First-principles data

r²SCAN gives V2AsSe (space group P-6m2) a ΔH_f of -0.80 eV per atom.